Q: What does r2SCAN+rVV10 give for a shorted capacitor of tetragonal (P4mm) KNbO3 (001) between Rh(001) electrodes (17 cation planes thick, ending in KO, fcc Rh strained to fit the film, abrupt single-domain model) (remark: not checked against measurements; a band edge is near the Fermi level in r2SCAN+rVV10, so carriers may spill into the film)?
A: The mid-film out-of-plane polarization as a fraction of the bulk value is 84 %.

Q: What does B2GP-PLYP-D3(BJ)//ωB97X-D3(BJ) give for gaseous PdOBr (name: bromooxopalladium) (remark: not checked against measurements)?
A: The vertical ionization energy is 10.18 eV, the EA_v is 3.63 eV, the adiabatic electron affinity (EA_a) is 3.70 eV and the negative-ion vertical detachment energy is 3.83 eV.

Task: estimate the HSE06 on r2SCAN geometries result for Mn on Ga's site at the Ga core of the 30° Shockley partial in GaAs [F4̄3m] (Burgers vector 1/6⟨112⟩, line along ⟨110⟩, glide plane (111), core structure: glide set, with its core atoms paired along the line, one defect per 16.0 Å of line) (remark: the same calculation in r2SCAN missed its lab check in Si; includes the potential of a charged line, which depends on the cell).
Answer: binding energy to the dislocation (positive = attractive) at a Fermi level 0.42 eV above the VBM 0.65 eV and binding energy to the dislocation (positive = attractive) at a Fermi level 1.27 eV above the VBM 0.19 eV

Task: estimate the r2SCAN meta-GGA result for an O atom (bonded to 2 Ga and 2 Zn; to 1 Ga and 2 Zn without the defect; 3.82 Å from the defect) at an O vacancy (charge +2; the missing O was bonded to 1 In, 2 Ga and 1 Zn; nearest metals Ga at 1.9 Å, Ga at 2.0 Å, Zn at 2.1 Å, In at 2.5 Å and Zn at 3.7 Å) in amorphous InGaZnO₄ with a low mass density of 5.24 g cm⁻³ (remark: such values missed their lab check; a learned potential made the glass; includes a lasting rearrangement of the glass; the sign means little, as η is near 1).
Answer: ¹⁷O quadrupole coupling C_Q (eQV_zz/h) 1.80 MHz and EFG asymmetry parameter η 0.92

Task: estimate the r2SCAN meta-GGA result for a silicon atom occupying a titanium lattice site (Si_Ti) in Ti₂N [P4₂/mnm] (remark: not checked against measurements).
Answer: Si impurity formation energy, referenced to bulk Si and bulk Ti 3.40 eV

Q: What does r2SCAN+rVV10 give for a free-standing (100) film of 7 cation layers cut from antipolar orthorhombic (Pbca) HfO2 (indexed on a 10.0 × 5.2 × 5.0 Å cell, bare) (remark: not checked against measurements)?
A: The average bond length d_avg of O coordinated to 2 metal atoms at the surface with lower E_vac is 2.02 Å, the ⟨q_Bader⟩ of O bound to 2 cations at the lower-E_vac surface is -1.28 e, the average bond length d_avg of O coordinated to 3 metal atoms at the surface with lower E_vac is 2.07 Å and the ⟨q_Bader⟩ of O bound to 3 cations at the lower-E_vac surface is -1.29 e.

Q: What does r2SCAN+rVV10 give for a top In atom (originally bonded to 3 O and 3 F) carrying 2 NMe2 (the surface has 2 F fewer) on fluorinated (111)-oriented slab of bixbyite In₂O₃ with 3.4 × 10¹⁴ fluorine atoms per cm² (1.78 nm² cell) (remark: a state may be metastable)?
A: The Bader charge of the In atom is 1.88 e, the net Bader charge of all ligands is -0.97 e, the outward displacement of the In atom is 0.37 Å, the d_min(In–surface) is 2.17 Å and the no. of In-surface bonds left is 4.

Task: estimate the PBEsol on HSE06 geometries result for a vacancy of Si next to interstitial F in 4H-SiC [P63mc] (4H polytype, charge -1, spin 1, on the hexagonal site of Si, about Cs symmetry, nucleus: C with 3 Si at 1.81 to 1.83 Å, with the most spin, mean of 3 alike).
Answer: carbon-13 contact hyperfine coupling 43.9 MHz, ¹³C anisotropic hyperfine parameter b (A∥ = a + 2b) 21.3 MHz and Voronoi spin population of the atom 0.472 electrons

Task: estimate the transition-state theory on RPBE//r2SCAN+rVV10 result for the etch step F2(g) → F (on a further Si and a further Si) + F (on the site's neighbour Si), with the surface's Si-Si parted (the first reaction of F2 near the Si-Si dimer bond of (*O)2(*SiF)SiF; O inserted in two of its back bonds) on F-Si(100) surface (2×1, 1 F on each dimer atom) (1.18 nm² cell) (remark: r2SCAN+rVV10 missed its lab check on barriers; another bond may react more easily).
Answer: log base 10 of the number of barrier crossings per second per open site from the gas at 25 °C and 1 Torr -1.7, log base 10 of the number of barrier crossings per second per open site from the gas at 250 °C and 1 Torr 0.5 and log base 10 of the number of barrier crossings per second per open site from the gas at 600 °C and 1 Torr 1.9

Task: estimate the ωB97M(2) with measured sublimation enthalpies and rev-vdW-DF2's formation energy of the solid result for the reaction Ta(N(CH3)2)5(g) + 2 SiH4(g) → TaSi2(s) + 5 CH3NCH2(g) + 13/2 H2(g) (remark: the same calculation in ωB97M-V missed its lab check).
Answer: ΔHr at 298 K 4.93 eV

Task: estimate the B2GP-PLYP-D3(BJ)//ωB97X-D3(BJ) result for electron-impact ion-pair formation from gas-phase WF₂Cl giving WF₂⁺ and Cl⁻ (remark: not checked against measurements).
Answer: minimum energy thermochemically required for the reaction at 0 K 8.99 eV

Q: What does HSE06//r2SCAN+rVV10 give for the reaction HF(g) → HF(surface, split or whole) on initially bare β-Si3N4(10-10), after adsorbing 0.8 HF per nm² (1.32 nm² cell) (remark: not checked against measurements; a rebuilt layer, which a real surface needn't reach)?
A: The ΔEr averaged over coverage from 0 to this value is -4.63 eV.

Task: estimate the r2SCAN+rVV10 result for the reaction Mo(NMe2)4 → Mo(NMe2)3* + NMe2* (Mo(NMe2)4 = tetrakis(dimethylamido)molybdenum) on pristine TiN(100) (1.16 nm² cell) (remark: a structure isn't fully relaxed; crowded by its periodic images).
Answer: Bader atomic charge of the Ti atom taking part in the reaction, at the transition state 1.90 e, Bader atomic charge of the Mo atom taking part in the reaction, at the transition state 1.33 e and Bader atomic charge of the N atom taking part in the reaction, at the transition state -1.19 e

Q: What does optB88-vdW//rev-vdW-DF2 give for dissociation of adsorbed HCHO into CH₂* and O* on Si-terminated CoSi₂(111) (remark: not checked against measurements)?
A: The energy of reaction with all species adsorbed separately is -0.46 eV.

Q: What does r2SCAN+rVV10 give for Y,Ge-codoped polar orthorhombic (Pca2_1) ZrO₂ with Y on 12.5% and Ge on 6.25% of the cation sites and compensating vacancies on 3.12% of the O sites (stress-free, one quasi-random Zr26Y4Ge2O62 cell) (remark: the polar phase is strongly distorted)?
A: The mean static relative permittivity at constant strain is 32.0, the clamped static relative permittivity along a (long axis) is 21.4, the clamped static relative permittivity along b is 27.1 and the static dielectric constant along the polar c axis at fixed strain is 47.5.

Q: What does a collision-limit estimate on r2SCAN-D4//PBE0-D3(BJ) with Lindemann falloff give for the gas-phase reaction Al(CH3CH(CH3)O)(N(CH3)2)2 → Al(N(CH3)2)2 + CH3CH(CH3)O (remark: not checked against measurements)?
A: The upper bound on the rate constant as log10(k/s⁻¹), 300 °C, 100 Pa N₂ is -21.5.

Q: What does a mean-field microkinetic model on r2SCAN+rVV10//rev-vdW-DF2 (worse than guessing on published processes) give for thermal ALD of Ru on Ru(10-15) from Ru(CH2CHCHCH2)(PhEt), then H2O (doses: 10 Pa for 2 s then 100 Pa for 10 s, with 5 s purges, PhEt: ethylbenzene) (remark: this model missed its lab check; every site acts as a step edge in the model; the precursor already loosens a ligand as it lands; the model has no sink for the precursor's carbon, so any that stays limits growth; self-limited growth)?
A: The net per-cycle Ru growth at 300 °C is 3.3 atoms/nm² and the net per-cycle Ru growth at 400 °C is 3.0 atoms/nm².

Task: estimate the transition-state theory on RPBE//r2SCAN+rVV10 result for the etch step (*O)3Si(OSi(CH3)3) + HCl(g) → (*O)2SiCl(OSi(CH3)3) + *OH (HCl breaking the Si-O back bond) on amorphous SiO₂ bearing 2.1 trimethylsiloxy groups and 2.1 OH groups per nm² (at the Si that starts bonded to O at 1.59, O at 1.61, O at 1.65 and O at 1.65 Å, whose 1.65 Å bond breaks, 1.45 nm² cell) (remark: r2SCAN+rVV10 missed its lab check on barriers; one patch of a glass that a learned potential made; one site of one small amorphous model).
Answer: log base 10 of the number of barrier crossings per second per open site from the gas at 25 °C and 1 Torr -29.8, log base 10 of the number of barrier crossings per second per open site from the gas at 250 °C and 1 Torr -16.0 and log base 10 of the number of barrier crossings per second per open site from the gas at 600 °C and 1 Torr -8.5

Q: What does r2SCAN meta-GGA give for an O atom (bonded to 2 In and 2 Zn; 3.54 Å from the defect) at interstitial H (charge -1; as a hydroxyl; nearest metals Zn at 2.6 Å, In at 2.6 Å, In at 2.7 Å, Ga at 3.0 Å and Ga at 3.1 Å) in a-In–Ga–Zn–O with cation ratio In:Ga:Zn = 1:3:2 (remark: not checked against measurements; a learned potential made the glass; metals trap two of the electrons, and in HSE06 such forms are almost never as stable as charge +1; without the cell's charged background, about 0.2 eV higher per unit of positive charge; with the core hole its sign may differ)?
A: The O 1s binding energy shift without final-state effects, relative to the O average in the defect-free film is -0.70 eV and the O 1s binding energy shift in the initial-state approximation, relative to the same atom without the defect is -0.40 eV.

Q: What does r2SCAN ΔSCF on r2SCAN+rVV10 geometries give for a surface O atom (bonded to H and 2 Al; donating an H bond to O; 2.5 Å below the adsorbate-free surface's top heavy atom) beside reacted AlMe3 (split into C2H6Al (on O) and CH3 (on Al)) on amorphous Al₂O₃ bearing 7.2 OH groups per square nanometer (coverage 0.90 per nm²) (remark: its lab check passed, but had no case like this; one small patch, and a learned potential made the glass; the surface is metastable, as it has a lower form; other products may be lower)?
A: The oxygen 1s ionisation energy referred to the adsorbate-free surface's vacuum level after calibration against a single measured line is 538.19 eV, the O 1s binding energy shift relative to the substrate peak is 2.16 eV, the initial-state O 1s chemical shift referenced to the substrate signal is 1.56 eV and the O 1s core-level shift from the substrate line (final-state part only) is 0.60 eV.

Q: What does transition-state theory on CCSD(T)//PBE0-D3(BJ) give for the gas-phase reaction HfCp(NMe2)3 + NH3 → HfCp(NH2)(NMe2)2 + HNMe2 (remark: not checked against measurements; the barrier from the reactants' complex may be much higher)?
A: The base-10 logarithm of the per-molecule reaction rate in s⁻¹ at 200 °C and p(co-reactant) = 100 Pa is -2.4, the base-10 logarithm of the per-molecule reaction rate in s⁻¹ at 300 °C and p(co-reactant) = 100 Pa is -1.7 and the base-10 logarithm of the per-molecule reaction rate in s⁻¹ at 400 °C and p(co-reactant) = 100 Pa is -1.1.

Task: estimate the harmonic transition-state theory on RPBE//rev-vdW-DF2 result for the surface reaction CH₃OH_ads → CH₂OH_ads + H_ads on Mo(110) with 10.7 × 10¹⁴ cm⁻² of preadsorbed F (1.12 nm² cell) (remark: the layer rearranges into a higher form than its reference, and a lower one may exist; the layer has a lower arrangement that the search missed; the barrier may be too high, as the path starts above the reactants' lowest state; counts from the reactant's rearranged layer; the top may be too high, as its layer is in a higher form than the reactant's).
Answer: log₁₀(k_−1/s⁻¹), reverse step, per site with θ = 1 for each reacting adsorbate, T = 300 °C 0.0

Task: estimate the r2SCAN meta-GGA result for a free-standing 2.95 nm thick (110) film of AlRu [Pm3̄m] (14 atomic layers, 300 K, current along [001]) (remark: not checked against measurements; magnetic here, unlike the bulk, perhaps spuriously; functionals differ widely on its moments).
Answer: conductance per unit width in the ballistic limit (Fermi energy shifted by -0.2 eV) 47.5 G₀/nm, conductance per unit width in the ballistic limit (Fermi energy shifted by -0.1 eV) 45.6 G₀/nm, conductance per unit width in the ballistic limit (Fermi energy shifted by +0.1 eV) 41.9 G₀/nm and conductance per unit width in the ballistic limit (Fermi energy shifted by +0.2 eV) 37.2 G₀/nm

Q: What does ωB97M-V/SMD//B3LYP-D4 give for the formation of SiF(SiH₃)₂(OSiH₃) and H₂ from HF and SiH(SiH₃)₂(OSiH₃) in aqueous solution (undissociated molecules at 1 mol/L in pure water, no explicit solvent) (remark: checked against only a few measurements; the continuum hydrates HF too weakly)?
A: The ΔrG(25 °C) is -105.6 kJ mol⁻¹ and the ΔE_rxn (electronic) is -102.0 kJ mol⁻¹.

Q: What does LAK on r2SCAN geometries give for a Ga atom (neighbours O at 1.85, 1.88, 1.89 and 2.05 Å; nearest metal Ga at 2.71 Å; 1.48 Å from the defect) at an O vacancy (charge +1; the missing O was bonded to 3 Ga; nearest metals Ga at 1.5 Å, Ga at 1.9 Å, Ga at 2.1 Å, Ga at 3.2 Å and Ga at 3.5 Å) in a-InGaO (In:Ga = 1:5) (remark: a learned potential made the glass; this form is never the stable one in HSE06)?
A: The s-orbital spin population in the atom's PAW sphere is 0.017 electrons, the p-orbital spin population in the atom's PAW sphere is 0.021 electrons and the net spin of d character in the atom's projector augmented-wave sphere is 0.014 electrons.

Task: estimate the transition-state theory on r2SCAN-D4//PBE0-D3(BJ) with Lindemann falloff result for the gas-phase reaction Si(CH3)3(OC(CF3)(CHC(CF3)(O))) → Si(CH2)(CH3)(OC(CF3)(CHC(CF3)(O))) + CH4 (remark: the same calculation in ωB97M-V missed its lab check on main-group rates).
Answer: log10 of the rate coefficient in s⁻¹ at 300 °C with N₂ as bath gas at 100 Pa -17.1

Q: What does B2GP-PLYP-D3(BJ)//ωB97X-D3(BJ) give for the gas-phase ion-pair formation e⁻ + CuF2 → CuF⁺ + F⁻ + e⁻ (remark: not checked against measurements)?
A: The minimum energy thermochemically required for the reaction at 0 K is 10.90 eV.

Q: What does ωB97M-V//ωB97X-D3(BJ) give for the gas-phase dissociation Ga(NEt2)3⁻ → Ga(NEt2)2⁻ + NEt2 (remark: not checked against measurements)?
A: The dissociation energy at 0 K is 1.54 eV.

Q: What does r2SCAN meta-GGA give for Al on Zn's site next to N on O's site in wurtzite ZnO [P63mc] (charge 0, Cs symmetry, local vibrational mode: the 7th highest of 9, in a phonon gap)?
A: The mode kinetic energy fraction on the defect Al is 0.31, the mode kinetic energy fraction on the defect N is 0.09, the KE(O)/KE(mode) for O at 1.81 Å from defect Al (maximum over 3 such atoms) is 0.08, the fractional contribution to the mode kinetic energy from a Zn neighbour 1.95 Å away from the N of the defect is 0.07, the fraction of the mode's kinetic energy on a Zn atom 1.94 Å from the defect's N atom (larger fraction of 2 such atoms) is 0.07 and the mode kinetic energy fraction on O at 1.81 Å from the defect Al atom (2nd highest value among 3 such neighbors) is 0.07.

Task: estimate the harmonic transition-state theory on r2SCAN+rVV10//rev-vdW-DF2 result for the splitting of surface-bound CNH₂ into surface-bound CNH and one hydrogen adatom on the (001) face of beta-Mo₂N terminated by molybdenum and nitrogen (remark: the same calculation in rev-vdW-DF2 missed its lab check on barriers; the program warned about an electronic state).
Answer: log₁₀(k_−1/s⁻¹), reverse step, per site with θ = 1 for each reacting adsorbate, T = 300 °C 1.0

Task: estimate the DFT (PBEsol) result for an ordered alloy with Cd on 1 of 8 Ga sites in GaN [P63mc] (wurtzite structure, neutral Ga7CdN8 cell of symmetry P3m1, in shear on (10-10) along [-12-10], other stresses relaxed) (remark: not checked against measurements; earlier instabilities weren't tested).
Answer: ideal shear strength τ_max (first peak of true stress vs. strain) 14.7 GPa, engineering shear strain at peak shear stress 24.5 % and relative change in theoretical shear strength compared with the undoped material -23.3 %

Task: estimate the transition-state theory with Eckart tunneling on r2SCAN-D4//ωB97X-D3(BJ) result for the gas-phase protolysis NiCp2 + HCOOH → Ni(HCOO)Cp + CpH (remark: the same calculation in ωB97M-V missed its lab check on rates).
Answer: log10(k∞/cm³ molecule⁻¹ s⁻¹) at 100 °C -20.6, log10(k∞/cm³ molecule⁻¹ s⁻¹) at 200 °C -19.1, log10(k∞/cm³ molecule⁻¹ s⁻¹) at 300 °C -18.2 and log10(k∞/cm³ molecule⁻¹ s⁻¹) at 400 °C -17.5